Simulation summary

Within WC, LaYPd2In4 (space group Amm2) (remark: doubtful: it includes the strain energy of another functional's geometry) is found to have an E_form of -0.68 eV/atom.
Sr2CaP2O8 (space group R-3m) was studied in r²SCAN+D4 (remark: doubtful: it includes the strain energy of another functional's geometry), where its E_form equals -3.23 eV/atom.
Y3As2PO12 (space group C222) was studied in DFT-HSE06, where its E_form equals -2.60 eV/atom.
Pd2Pt3Te (space group C2/m) was studied in optB88-vdW (remark: doubtful: it includes the strain energy of another functional's geometry), where its E_form equals -0.04 eV/atom.
Within DFT-HSE06, FrSeO2F (space group P21/m) is found to have an E_form of -1.53 eV/atom.
La2Pd4ZnHg3 (space group C222) was studied in DFT-r2SCAN, where its E_form equals -0.57 eV/atom.
Y3Sc3P2As3Sb (space group Cm) was studied in WC (remark: doubtful: it includes the strain energy of another functional's geometry), where its E_form equals -1.46 eV/atom.
Within optB86b-vdW, TiNb2Si3Ge3 (space group C2) (remark: doubtful: it includes the strain energy of another functional's geometry) is found to have an E_form of -0.46 eV/atom.
Within rSCAN, K2SnI6 (space group P21/c) (remark: doubtful: it includes the strain energy of another functional's geometry) is found to have an E_form of -1.14 eV/atom.
Within DFT (LDA), Zr4Fe2As3 (space group Amm2) (remark: doubtful: it includes the strain energy of another functional's geometry) is found to have an E_form of -0.81 eV/atom.
Within DFT-PBEsol, BaBiAgSSe2 (space group Cmcm) is found to have an E_form of -0.93 eV/atom.
Within DFT-PBEsol, Ba2AgPd3Zn4 (space group C222) is found to have an E_form of -0.39 eV/atom.